Calculated properties

[r2SCAN on HSE06 geometries] wurtzite AlN in P63mc, Ca on Al's site next to Li on Al's site, charge -2, spin 1/2, about Cs symmetry, nucleus: Ca with 5 N at 2.16 to 2.78 Å, part of the defect, 2.16 Å from the atom with the most spin: ⁴³Ca quadrupolar coupling constant CQ = 1.88 MHz, spin density integrated over the atom's Voronoi cell = 0.042 electrons